Calculated properties

bare Co(0001), surface Co atom (bonded to 9 Co, and to C and O of the adsorbate; level with the adsorbate-free surface's top heavy atom; one of 3 alike) beside the adsorbed product of the step CCTBA → CO* + C11H10Co2O5* (CCTBA dissociates at its Co-C bond), coverage 1.19 per nm²
functional: r2SCAN ΔSCF on r2SCAN+rVV10 geometries
remark: its lab check passed, but had no case like this; the product may have lower forms; about the mean of a spin-split line
XPS chemical shift of Co 2p3/2 from the substrate component: -0.11 eV
Co 2p3/2 CLS in the initial-state approximation, relative to the substrate peak: -0.10 eV
final-state contribution to the Co 2p3/2 core-level shift relative to the substrate peak: -0.01 eV